DFT results

Crystal & Space group & System & Functional & Remark & Result \\
\hline
orthorhombic IrPTe & #31 & - & SevenNet-l3i5 (machine-learned potential) & - & formation energy from the elements -0.48 eV atom⁻¹ \\
tetragonal tungsten digermanide (WGe2) & #139 & point defect Cr_Ge, substituted fraction x = 1/18 & PBEsol & - & substitution energy 1.39 eV \\
trigonal As5In6N & #156 & neutral point defect In_As (site 5 of 5), 36-atom supercell, elemental reference states & PET-OMAD-S (machine-learned potential) & - & defect formation enthalpy ΔHf 1.99 eV \\
Hg2Zn4STe5 & P1 & Cu substituting for Zn (site 4 of 4), 1 in 12 & PBEsol & - & theoretical largest gap near EF 0.208 eV; theoretical highest occupied to lowest unoccupied eigenvalue gap 0.000 eV \\
hexagonal CuPt3Y2(10-10) surface & #194 & film 14.1 angstroms in thickness & r2SCAN & - & electronic density of states near the Fermi level (within about 0.2 eV) 0.523 states/eV per atom \\
tetragonal As4GaIn4N(100) surface & #82 & film 18.2 angstroms in thickness & HSE03 & - & theoretical energy band gap 0.93 eV \\
orthorhombic Mn3Sc2Zn4 & #69 & - & r2SCAN & - & electronic density of states near the Fermi level (within about 0.4 eV) 0.593 states/eV per atom \\
orthorhombic AuKSe(010) surface & #63 & film 16.3 angstroms in thickness & r2SCAN & - & E_surf 0.23 J/m^2 \\
trigonal AlAs3Ga2 & #156 & neutral point defect Al_As (site 5 of 6), 36-atom supercell, elemental reference states & MS2 & doubtful: it includes the strain energy of another functional's geometry & defect formation enthalpy ΔHf 2.70 eV \\
hexagonal GaMg2 & #194 & - & WC & - & electronic density of states near the Fermi level (within about 0.2 eV) 0.367 states/eV per atom \\
Co4Ni3 & P63/m & (0001) surface, 5.9 Å film & MEAM (force field) & - & E_surf 1.70 J/m^2 \\
tetragonal As2NiSrTi(100) surface & #119 & film 7.9 angstroms in thickness & r2SCAN & - & theoretical energy band gap 0.00 eV \\
tetragonal As2CsKMg2 & #99 & - & HSE06 & - & average electron effective mass 0.17 m0 \\
trigonal HgMg2S4Zn & #156 & neutral point defect F_i, 32-atom supercell, elemental reference states & r2SCAN & - & defect formation enthalpy ΔHf -2.13 eV \\
LaPdCuSn2 & P21/m & (010) surface, 6.7 Å film & r2SCAN & - & E_surf 1.11 J/m^2 \\
orthorhombic Cu3La2PdSn4 & #21 & point defect Al_Sn (site 2 of 3), substituted fraction x = 1/12 & r2SCAN & - & lattice constant a 6.360 Å; unit-cell parameter b 6.388 Å; lattice parameter c 10.60 Å; average of the 4 shortest interatomic distances from the doping site 2.537 Å; relative change in volume per atom -1.263 % \\
SnPtSSe3 & Cm & sheet, 2 layers & rev-vdW-DF2 & doubtful & E_vac − E_CBM 5.25 eV \\
Y2PtZn3 & Pmm2 & In substituting for Zn (next to 2 Pt and 1 Zn), 1 in 24 & PBEsol & - & substitution energy 0.21 eV \\
hcp Ni & P63/mmc & Re substituting for Ni, 1 in 36 & r2SCAN & - & lattice constant a 2.455 Å; lattice parameter c 4.078 Å; average of the 12 shortest interatomic distances from the doping site 2.481 Å; relative change in volume per atom 1.109 % \\
trigonal Al2GaO6Sc(10-10) surface & #164 & film 10.9 angstroms in thickness & r2SCAN & - & ionization potential 6.23 eV \\
tetragonal Al3Ru2(110) surface & #139 & film 6.5 angstroms in thickness & PBEsol & - & vacuum work function 4.64 eV \\
CsZnInP2 & C2/m & (110) surface, 11.9 Å film & PET-OMat-S (machine-learned potential) & - & E_surf 0.41 J/m^2 \\
tetragonal FeNi7 & #123 & - & r2SCAN & - & lattice constant a 4.957 Å; lattice parameter c 3.476 Å \\
monoclinic AgCdGaTe3(010) surface & #8 & film 4.4 angstroms in thickness & r2SCAN & - & E_vac − E_CBM 3.25 eV \\
CdInSbS & R3m & (11-20) surface, 8.8 Å film & HSE06 & - & theoretical Eg^dir 1.828 eV \\
Au4Ag3Al & P4/mmm & neutral Al-on-Au antisite (12-fold site), 32-atom cell & r2SCAN & - & electronic density of states near the Fermi level (within about 0.4 eV) 0.258 states/eV per atom \\
triclinic Ba3Cs2Cu2S10Sb2 & #2 & point defect Te_S (site 1 of 5), substituted fraction x = 1/20 & HSE06 & - & theoretical largest gap near EF 2.321 eV; theoretical highest occupied to lowest unoccupied eigenvalue gap 2.321 eV \\
Tl2TiFCl4 & P4/mmm & Br substituting for Cl, 1 in 16 & r2SCAN & - & substitution energy 0.38 eV \\
RuPtNiAl3 & P4mm & neutral Ni-on-Pt antisite, 24-atom cell & PBEsol & - & electronic density of states near the Fermi level (within about 0.4 eV) 0.343 states/eV per atom \\
Ta5Pd & Cmmm & (010) surface, 6.7 Å film & r2SCAN & doubtful & electronic density of states near the Fermi level (within about 0.2 eV) 1.272 states/eV per atom \\
IrIn & C2/m & - & HSE06 & - & theoretical energy band gap 0.00 eV \\
Pt8PdCu2 & P-1 & neutral Cu vacancy, 33-atom cell & HSE06 & - & electronic density of states near the Fermi level (within about 0.4 eV) 0.770 states/eV per atom \\